Calculated properties

According to transition-state theory on r2SCAN+rVV10, the reaction O-H* + SiCl4 → O-SiCl3* + HCl on amorphous HfO2 with 6.7 OH per nm² (1.19 nm² cell, gas at 10 Pa) (remark: not checked against measurements; one patch of a glass that a learned potential made) has an Ea,des of the gaseous product at 250 °C (Arrhenius) of 0.24 eV, a log10 of the frequency factor for desorption of the gaseous product in s⁻¹ at 250 °C of 14.9 and a log10 k in s⁻¹ for the product desorption step at 250 °C of 12.6.

At the rev-vdW-DF2//r2SCAN+rVV10 level, the reaction [C4H3S]* + HfCp(NMe2)3 → NMe2* + [C4H3S]Hf(C5H5)(NMe2)2* (HfCp(NMe2)3 = (cyclopentadienyl)tris(dimethylamido)hafnium) at a full inhibitor layer of thiophene (bound by thiophene → C4H3S* + ½ H2; 4.7 per nm²) on bare Cu(111) (1.48 nm² cell) (remark: not checked against measurements; a structure isn't fully relaxed; from a constrained structure, not a true saddle) shows a transition-state energy relative to the separated reactants of 3.41 eV and a ΔE‡ (from the adsorbed state) of 3.96 eV.